When AlInSe3 (R3m) is calculated with HSE06+D3(BJ), the theoretical direct band gap is 2.126 eV. We ran GW (G₀W₀@r2SCAN) on trigonal CaSbAsO₆ (P312) and found that its theoretical direct band gap is 6.047 eV. When orthorhombic PbLaAgS₂Se (Cmcm) is calculated with GW (G₀W₀@r2SCAN), the theoretical direct band gap is 2.238 eV. When CF₄ phase II (at 1 GPa) is calculated with rVV10, the theoretical direct band gap is 9.260 eV.